- ZrAuZn (space group I4mm): PBEsol crystal density 11.29 g/cm³, average nearest-neighbor distance ⟨d_NN⟩ 2.747 Å, a-axis length 3.165 Å, unit-cell parameter c 10.39 Å, average distance from the Zn site to its 10 nearest neighbors 2.858 Å
- HgBr₃ (space group C2): HSE06 (remark: doubtful: it relaxed to a cell whose proportions differ from the given one's by over 8%) calculated energy gap 3.17 eV
- CrPt₅ (space group P4/mmm): PBEsol formation enthalpy -0.12 eV/atom
- YIn₄GaN₆ (space group C2/m): PBEsol (remark: without LO-TO splitting) ω_max(Γ) 601 cm⁻¹
- Cs₂RbAlF₆ (space group Fm3̄m): PBEsol formation enthalpy -3.18 eV/atom
- Al₄GeHfO₁₀ (space group Amm2): SevenNet-0+D3(BJ) (machine-learned potential) G_Hill 82.92 GPa, isotropic Young's modulus in the Voigt–Reuss–Hill (VRH) scheme 216.7 GPa, Poisson's ratio (Hill) 0.307, aggregate compressional wave velocity V_P 7.634 km s⁻¹, transverse elastic wave velocity in the polycrystal 4.030 km s⁻¹, θ_D from elastic constants 611.6 K
- CdHgTe2 (space group R3m): HSE06 calculated lowest direct band-gap energy E_dir 0.548 eV
- ordered HfGe₀.₅Si₀.₅O₄ (space group C2/m): PBEsol G_Hill 123.9 GPa, isotropic Young's modulus in the Voigt–Reuss–Hill (VRH) scheme 316.7 GPa, Poisson's ratio (Hill) 0.278, aggregate compressional wave velocity V_P 7.247 km s⁻¹, transverse elastic wave velocity in the polycrystal 4.017 km s⁻¹
- Cs3TaO2S2 (space group Imm2): HSE06 calculated lowest direct band-gap energy E_dir 4.066 eV
- Cs₂CoCl₆ (space group Fm3̄m): r²SCAN formation enthalpy -1.44 eV/atom
- Ta₂Nb₅ (space group I4/mmm): r²SCAN density of states N(E) averaged over approximately E_F ± 0.2 eV 1.404 states/eV per atom
- PbBi₂O₄ (space group R3̄m): r²SCAN calculated lowest direct band-gap energy E_dir 2.268 eV